Computed values

1. Nb2Ni2GeSi in P4mm, Ta substituting for Nb (next to 4 Ge, 4 Nb, 4 Ni and 1 Si), 1 in 8: r2SCAN+SOC density of states N(E) averaged over approximately EF ± 0.4 eV 0.671 states/eV per atom
2. Mo8P5 in Pm, C_P center (site 3 of 5), site fraction 1/10: r2SCAN meta-GGA substitution energy 2.02 eV
3. Mg2HgZnS4 in I-42m, (100) surface, 5.7 Å film: r2SCAN meta-GGA ionisation energy 6.15 eV
4. Au3Cu2 in I4/mmm, (110) facet, 8.0 Å thick layer: r2SCAN meta-GGA calculated band gap Eg 0.00 eV
5. F6SrTi in R-3m, (11-20) facet, 14.3 Å thick layer: DFT-LDA (remark: doubtful: it includes the strain energy of another functional's geometry) E_surf 0.35 J/m2
6. double perovskite La2LiMoO6: PBEsol+DMFT maximum long-time d-shell magnetic moment in the paramagnetic phase 0.819 μ_B, largest unscreened (instantaneous) d-shell local moment 1.620 μ_B
7. Ga2SnBi2 in I4/mmm, (101) surface, 11.2 Å film: HSE06 hybrid DFT calculated band gap Eg 0.00 eV
8. KNaC2 in Pnma, (010) surface, 13.6 Å film: PET-OMAD-S (machine-learned potential) E_surf 0.43 J/m2
9. BiSTe in C2/m, (010) facet, 4.3 Å thick layer: HSE06 hybrid DFT calculated band gap Eg 0.69 eV
10. Cs3NaLa2Ru2O12 in P-4m2: DFT (PBEsol) formation energy per atom -1.78 eV/atom
11. hexagonal YGaO3 in P63cm, Te substituting for Ga, 1 in 6: r2SCAN meta-GGA (remark: doubtful: the cell isn't fully relaxed) calculated widest band gap in the vicinity of the Fermi level 0.418 eV, calculated occupied-unoccupied gap 0.217 eV
12. Al4AsP2Sb in Amm2, As_Sb (q = 0) center, 48-site supercell, all Δμ = 0 relative to the elemental phases: r2SCAN+D4 (remark: doubtful: it includes the strain energy of another functional's geometry) ΔEf -1.12 eV